DFT results

La2RuRhB2N2 (space group P-4m2) was studied in r2SCAN, where its bulk modulus B_0 equals 176 GPa.

Mn4Y3Ge4 (space group No. 71) was studied in r2SCAN, where its bulk modulus B_0 equals 87 GPa.